At the transition-state theory on ωB97M-V//r2SCAN+rVV10 level, 1,2,4-triazole adsorbed on amorphous SiO2 with 4.1 OH per nm² (1.45 nm² cell) (remark: not checked against measurements; one patch of a glass that a learned potential made; the slab has a lower form) shows a Arrhenius activation energy of molecular desorption (250 °C) of 1.16 eV, a log10 of the rate constant of molecular desorption in s⁻¹ (150 °C) of 3.5, a log10 of the rate constant of molecular desorption in s⁻¹ (250 °C) of 6.2, a log10 of the rate constant of molecular desorption in s⁻¹ (350 °C) of 8.0 and a log10 of the rate constant of molecular desorption in s⁻¹ (450 °C) of 9.2.

According to r²SCAN, amorphous Ta<sub>50</sub>Si<sub>20</sub>N<sub>30</sub> with one Ta atom replaced by Li (mean over sites) (remark: not checked against measurements; a learned potential made the glass; sites were chosen for an easy hop of the host's atom) has a binding energy to a neighbouring Ta vacancy (positive if they attract) of 0.22 eV.

At the ωB97M-V/SMD//B3LYP-D4 level, the second intermediate formed during Si–N scission of the Si3N4 model cluster Si(NH<sub>2</sub>)<sub>3</sub>-NH<sub>2</sub> by H<sub>2</sub>PO<sub>4</sub>⁻ in water (3 further explicit waters, etchant at 1 mol/L, associative path; at this point: adduct) shows a Si-N Wiberg bond order (bond to the leaving group) of 0.37, an intrinsic atomic orbital charge on the central Si of 1.72 e, an intrinsic atomic orbital charge on the leaving N of -0.77 e and a Si-O Wiberg bond order (new bond) of 0.53.

At the PBEsol ΔSCF on r2SCAN+rVV10 geometries level, a surface Ir atom (bonded to 9 Ir, and to Ga of the adsorbate; 1.2 Å below the adsorbate-free surface's top heavy atom; one of 2 alike) beside reacted GaEt3 (split into C2H5Ga (on Ir and O), C2H5 (on O) and C2H5 (on Ir)) on Ir(111), with a quarter layer of O in fcc hollows (2×2) (coverage 0.98 per nm²) (remark: its lab check passed, but had no case like this; other products may be lower) shows a core-level Ir 4f7/2 binding energy (from the Fermi level, calibrated to one measured line) of 60.44 eV and a core-level Ir 4f7/2 binding-energy shift (relative to the substrate's own line) of -0.37 eV.

According to HISS, the O<sub>2</sub> interstitial in amorphous InGaZnO<sub>4</sub> with a low mass density of 5.53 g cm⁻³ (at a site beside a void where it rests at charge 0 as a triplet O2 molecule, with O bonded to no metal, and O bonded to no metal, Fermi level at the conduction band minimum, against O2 gas) (remark: a learned potential made the glass; not checked against measurements, and a related check on crystals missed; without dispersion; one site in one model) has a formation energy (charge 0) of 0.01 eV.

According to rev-vdW-DF2, the transition state for diffusion of N into the ferromagnetic Co(0001) surface (2.1 N atoms/nm², between its most stable site up to 2.15 Å deep and that 2.15 to 4.3 Å deep) has a height of N above the clean surface's top atoms of -1.85 Å, a distance from N to the nearest Co of 1.71 Å, a Bader charge of N of -0.92 e and a change in the slab's magnetic moment of -3.0 μB.

At the r2SCAN + SOC + Boltzmann transport with a constant relaxation time level, Hf5 Sb3 Zn1 (P6<sub>3</sub>/mcm, hexagonal) (r2SCAN structure) (remark: the same calculation in r2SCAN missed its lab check on Hall coefficients for a constant mean free path) shows an ordinary weak-field Hall coefficient at 295 K (negative if electron-like) (field along a) of 7.84 ×10⁻¹⁰ m³/C, an ordinary weak-field Hall coefficient at 295 K (negative if electron-like) (field along c) of -22.0 ×10⁻¹⁰ m³/C and an ordinary weak-field Hall coefficient at 295 K (negative if electron-like) (averaged over directions) of -2.10 ×10⁻¹⁰ m³/C.

At the RPBE on rescaled rev-vdW-DF2 geometries level, H out-diffusion at the Al/Sc-terminated Al<sub>3</sub>Sc(111) surface (1.1 H atoms/nm², from its most stable site up to 2.15 Å deep to that on the surface) (remark: not checked against measurements) shows an overall barrier (without zero-point energy) of 0.02 eV.

At the r²SCAN level, the nearest metal to an H on metal at an O vacancy holding one H (charge -1; with two electrons trapped on metals) in amorphous In-Ga-Zn oxide (In:Ga:Zn = 3:2:1) (remark: such values missed their lab check, which had only other elements; a learned potential made the glass; most sites may ionize in a larger cell; some sites include a lasting rearrangement of the glass; most sites are probably less stable than at charge +1) shows a size of the quadrupole coupling C_Q of ¹¹⁵In (mean over 4 sites where that is In) of 242 MHz, a size of the quadrupole coupling C_Q of ¹¹⁵In (lowest of 4 sites where that is In) of 113 MHz, a size of the quadrupole coupling C_Q of ¹¹⁵In (highest of 4 sites where that is In) of 375 MHz and a scatter (1σ) of the size of the quadrupole coupling C_Q of ¹¹⁵In (over 4 sites where that is In) of 125 MHz.

According to r2SCAN+rVV10, the reaction MoCl5 → MoCl4* + Cl* at a full inhibitor layer of C6H6 (bound by C6H6 → C6H5* + ½ H2; 2.6 per nm²) on clean Mo(110) (1.54 nm² cell) (remark: not checked against measurements; other bonds change too; the inhibitors move aside, over an unknown barrier) has a reaction energy (from the separated reactants to the adsorbed products) of -3.60 eV.

According to LAK on r2SCAN geometries, an O atom (bonded to 1 In, 1 Ga and 1 Zn; 2.91 Å from the defect) at interstitial H (charge +1; as a hydroxyl; nearest metals Ga at 2.4 Å, In at 2.6 Å, In at 2.6 Å, Zn at 2.7 Å and In at 2.8 Å) in amorphous In-Ga-Zn oxide (In:Ga:Zn = 3:1:2) (remark: such values missed their lab check; a learned potential made the glass) has a quadrupole coupling C_Q of ¹⁷O of -3.00 MHz.

At the GGA-PBEsol level, Al (Fm-3m, cubic) (remark: not checked against measurements) shows a product ρλ of resistivity and mean free path (constant mean free path) of 5.04 ×10⁻¹⁶ Ω m².